DFT results

Crystal, Space group, System, Theory, Remark, Result
gaseous InH(NH2)2⁻, -, "doublet, anion of: diamidohydridoindium", ωB97X-D3(BJ), -, r(In-H) (center to ligand) 1.794 angstrom; r(In-N) (center to ligand) 2.143 angstrom; narrowest H–In–N angle 108 deg; θ_max(H–In–N) 113 deg; θ(N–In–N) 103 deg
interstitial H in amorphous In-Zn oxide (In:Zn = 1:3), -, "charge -1, as a hydroxyl whose O is bonded to Zn at 1.92 Å, In at 2.19 Å, with the next O 1.88 Å from H", r2SCAN, a learned potential made the glass; this method's wavenumbers just missed their lab check, harmonic O-H stretching frequency 3329 cm⁻¹; r(O–H) 0.985 angstrom; Bader charge of H 0.59 e
aqueous cleavage of the B-O bond of B(OH)2-OPO(OH)2 (a cluster model of borophosphosilicate glass) by water (helped by H3PO4), -, "3 extra explicit H2O, [etchant] = 1 M, associative pathway", PBE0-D3(BJ)/SMD//B3LYP-D4, "this method missed its lab check; in ωB97M-V/SMD it lies below a neighboring minimum, so is no barrier from that side", ΔG(separated reactants → TS2) at 25 °C (H transfer) -12.2 kJ mol⁻¹
H-terminated Si0.5Ge0.5(100)-(2×1) (one H per dimer atom), -, "reaction Si-H* + BCl3 → Si-Cl* + BHCl2, 1.22 nm² surface unit cell, gas-phase pressure of 10 Pa", transition-state theory on ωB97M-V//r2SCAN+rVV10, r2SCAN+rVV10 missed its lab check on sticking probabilities; one random arrangement of the alloy; with estimated vibrations, log10(k/s⁻¹) from the adsorbed state at 250 °C 4.8
"deprotonation of aqueous [WO2(OH)2(H2O)2] to give [WO3(OH)]⁻, 2 H2O and H⁺", -, -, ωB97M-V/SMD//B3LYP-D4 with 12 explicit outer waters, this method missed its lab check; the method's mean absolute error on like measurements is 1.6 log units, "dissociation constant (pKa, 25 °C) 4.8; ΔrG° at 25 °C 27.5 kJ mol⁻¹"
gas-phase dissociation Mo(NtBu)H → MoH + NtBu, -, -, r2SCAN-D4//ωB97X-D3(BJ), not checked against measurements, ΔE_diss(0 K) 3.94 eV
bare RuAl(110), -, "Ru atom (bonded to 6 C, and to Al of the surface) of intact adsorbed (benzene)(1,3-cyclohexadiene)ruthenium, coverage 1.00 per nm²", r2SCAN ΔSCF on r2SCAN+rVV10 geometries, "its lab check passed, but had no case like this; partly dissociated, with a bond stretched by over 18%; its calibration, in a metal, may not carry over; at best metastable, as a reacted form is lower; less sure for a transition metal in a compound", Ru 3d5/2 XPS peak position on a Fermi-referenced binding-energy scale calibrated with one measured line 280.10 eV
Al(Me-AMD)I2 adsorbed on Al/Ir-terminated IrAl(110), -, "Me-amd: N,N'-dimethylacetamidinate", detailed balance with unit sticking on optB88-vdW//rev-vdW-DF2, "the same calculation in rev-vdW-DF2 missed its lab check on binding energies; an adsorbate has partly split; some starts fell apart, so it may be short-lived", base-10 logarithm of the desorption rate constant in s⁻¹ at 200 °C -5.5; base-10 logarithm of the desorption rate constant in s⁻¹ at 300 °C -0.9; base-10 logarithm of the desorption rate constant in s⁻¹ at 400 °C 2.4
the reaction SiIN(C(CH3)(NCH(CH3)2))(CH(CH3)2)* → iPr-amd* + SiI* on Co/Si-terminated CoSi(100), -, "iPr-amd: N,N'-diisopropylacetamidinate", harmonic transition-state theory on r2SCAN+rVV10//rev-vdW-DF2, "the same calculation in rev-vdW-DF2 missed its lab check on barriers; no saddle, as the path falls straight to the products; the slab's lower magnetic state isn't used", "log10 kf(200 °C) in s⁻¹ 11.0; log10 kf(300 °C) in s⁻¹ 11.3; log10 kf(400 °C) in s⁻¹ 11.5; log10 kb (s⁻¹ per site, unit coverages) at 300 °C 6.7"
monoclinic HfO2, -, "interstitial Fe, charge 0, spin 1, about C1 symmetry, nucleus: O with 3 Hf at 2.06 to 2.11 Å, 2.41 Å from the atom with the most spin", r2SCAN on HSE06 geometries, -, CQ(¹⁷O) -1.10 MHz; N↑ − N↓ in the atom's Voronoi cell 0.026 electrons
the gas-phase reaction GaCl2(Me-amd) → GaCl2 + Me-amd, -, "Me-amd: N,N'-dimethylacetamidinato", ωB97M-V//PBE0-D3(BJ), "not checked against measurements; unsure, as CCSD(T) disagrees", "bond dissociation enthalpy, ΔH_298 397.0 kJ mol⁻¹; ΔrG (298 K, 1 bar) 345 kJ mol⁻¹; ΔrG (500 K, 1 bar) 306 kJ mol⁻¹; ΔrG (700 K, 1 bar) 268 kJ mol⁻¹"
NbCl5 adsorbed on the bare (111) facet of Rh, -, "non-dissociative adsorption, θ = 1.01 nm⁻²", r2SCAN+rVV10, "at best metastable, as a reacted form is lower in r2SCAN+rVV10", "Q_Bader(adsorbate), net -0.51 e; adsorbate-induced work function change 0.44 eV"
amorphous indium gallium zinc oxide with an atomic ratio of In:Ga:Zn = 5:1:6, -, "Zn atom (with a share of the trapped electrons; neighbours O at 1.97, 1.97 and 2.00 Å; nearest metal In at 2.56 Å; 2.48 Å from the defect) at an O vacancy holding one H (charge -1; as H on metal; the missing O was bonded to 2 In and 2 Zn; nearest metals Zn at 1.9 Å, In at 2.1 Å, In at 2.1 Å, Zn at 2.5 Å and In at 3.2 Å)", LAK on r2SCAN geometries, "such values missed their lab check; a learned potential made the glass; it may ionize in a larger cell; metals trap two of the electrons, and in HSE06 such forms are almost never as stable as charge +1; the sign means little, as η is near 1", ⁶⁷Zn NQCC (C_Q) -12.8 MHz; electric field gradient asymmetry parameter 0.81
InP, F-43m, "in uniaxial strain normal to (111), lateral lattice held", PBEsol, not checked against measurements, "theoretical strength in uniaxial strain, taken at the first true-stress peak 11.9 GPa; engineering strain at the peak of the tensile stress–strain curve 16.1 %"
gaseous HfCl2(OMe)2, -, name: dichlorodimethoxohafnium, r2SCAN-D4//ωB97X-D3(BJ), not checked against measurements, VIE 9.79 eV; AIE 9.76 eV; AEA 0.19 eV; anion VDE 1.97 eV
gaseous CrOF2, -, name: difluorooxochromium, ωB97M-V//ωB97X-D3(BJ), -, spin degeneracy of the electronic ground state 3
"chlorinated rutile TiO2(110), with 2.6 terminal Cl and 2.6 bridging Cl per nm²", -, surface Ti atom (bonded to 4 O and 2 Cl; 2.6 Å below the surface's top heavy atom), r2SCAN ΔSCF on r2SCAN+rVV10 geometries, "its lab check passed, but had no case like this; the substrate's Ti line converged slowly; less sure, as electrons probably drifted into a level that the hole pulls down; less sure for a transition metal in a compound", Ti 2p3/2 chemical shift referenced to the substrate's own Ti 2p3/2 line -0.13 eV; final-state contribution to the Ti 2p3/2 core-level shift relative to the substrate peak 0.05 eV
cubic Ta, Im-3m, "F–vacancy complex, equilibrated vacancies, P_F2 = 1 bar, provided no compound phase forms", r2SCAN+rVV10 on rescaled r2SCAN geometries, "not checked against measurements; beyond the dilute limit, so only a formal value", base-10 logarithm of the solid solubility of fluorine at 100 °C in atoms per matrix atom 5.5; base-10 logarithm of the solid solubility of fluorine at 400 °C in atoms per matrix atom 1.7; base-10 logarithm of the solid solubility of fluorine at 800 °C in atoms per matrix atom -0.1
fragmentation of surface-bound Mo(NH3)Br2 into surface-bound MoBr2 and NH3 on the (001) face of beta-Mo2N terminated by molybdenum and nitrogen, -, -, RPBE//rev-vdW-DF2, this method puts whole depositions too far uphill; the program warned about an electronic state, reaction energy for separately adsorbed reactants and products 0.08 eV
Σ25 (534)[11-2] symmetric tilt grain boundary in fcc Al, -, -, PBEsol + Landauer transport, the same calculation in r2SCAN missed its lab check, "specific resistance (resistance × area) 0.323 fΩ m²; ⟨R⟩, average electron reflection probability 32.2 %; area-normalised Landauer conductance, G/A 0.9975 ×10¹⁵ S/m²"
amorphous SiO2 terminated with free OH groups at 1.4 per nm², -, "etch step (*O)2SiF2 + HCl(g) → (*O)SiClF2 + *OH (HCl breaking the Si-O back bond; once the site has reacted with 1 HF), Si site with initial bond lengths Si-F 1.58, 1.58 Å and Si-O 1.59, 1.60 Å, breaking the 1.60 Å bond, 1.45 nm² cell", transition-state theory on rev-vdW-DF2//r2SCAN+rVV10, "r2SCAN+rVV10 missed its lab check on barriers; one patch of a glass that a learned potential made; one site of one small amorphous model; the surface is metastable, as it has a lower form", log10 of the rate of passage through the TS in s⁻¹ per free site from the gas-phase reactant at 1 Torr and 25 °C -11.6; log10 of the rate of passage through the TS in s⁻¹ per free site from the gas-phase reactant at 1 Torr and 250 °C -5.7; log10 of the rate of passage through the TS in s⁻¹ per free site from the gas-phase reactant at 1 Torr and 600 °C -2.4; common logarithm of the rate coefficient in s⁻¹ for crossing the barrier from the adsorbed state at 25 °C -6.8; common logarithm of the rate coefficient in s⁻¹ for crossing the barrier from the adsorbed state at 250 °C 1.0; common logarithm of the rate coefficient in s⁻¹ for crossing the barrier from the adsorbed state at 600 °C 5.1
amorphous InGaZnO4 cooled from the melt at 3 K/ps, -, "In atom (bonded to 5 O at 2.06 to 2.45 Å), quenched sample no. 4, free of defects", r2SCAN, "such values missed their lab check, which had only other elements; a learned potential made the glass", ¹¹⁵In nuclear quadrupole coupling constant (C_Q) 295 MHz; electric field gradient asymmetry parameter 0.23
"bare NiSi (010) substrate (Pnma axes, b < a, c)", -, "surface Ni atom (bonded to 3 Si, and to N of the adsorbate; level with the adsorbate-free surface's top heavy atom) beside intact adsorbed NO, surface coverage 0.89 nm⁻²", r2SCAN ΔSCF on r2SCAN+rVV10 geometries, "its lab check passed, but had no case like this; the thin slab distorts; the surface is metastable, as it has a lower form; its calibration, in a metal, may not carry over; at best metastable, as a reacted form is lower", Ni 2p3/2 XPS peak position on a Fermi-referenced binding-energy scale calibrated with one measured line 852.69 eV
the gas-phase reaction Ag(OMe) → AgH + HCHO, -, -, ωB97M(2)//PBE0-D3(BJ), not checked against measurements, enthalpy change of the reaction at 298 K 41.2 kJ mol⁻¹